[r2SCAN+rVV10] FeAl₃Si₂ (001) deposited on LaCuOS (001), coincidence cell 2 (remark: this method failed a lab check: work of separation): interface separation energy = 2.44 J/m2
[r2SCAN+rVV10 with HSE06 band edges] ZrSe₃ monolayer in contact with Ga (010) (remark: the sheet didn't stay whole; this method failed a lab check: a barrier's change between two contacts, against spectra): φBn = 0.238 eV, φBp = 0.986 eV
[DFT (r2SCAN)] Re2Si [P-62m]: heat of formation = 0.09 eV atom⁻¹
[r2SCAN+rVV10] Si (100) deposited on RuP₂ (101): interface separation energy = 2.66 J/m2, minimum atom–atom distance between film and substrate = 2.19 Å, interfacial dipole shift = -0.105 eV